First-principles data

compound, symmetry, functional, remark, relative total energy (R-3m phase taken as zero) [meV per atom]
BSe (boron monoselenide), "P-3m1, No. 164", rev-vdW-DF2, -, 3.32
Mg₂SSe, "P-4m2, No. 115", r2SCAN, -, 4.58
Ba₂STe, "R3m, No. 160", WC, doubtful: it includes the strain energy of another functional's geometry, 51.27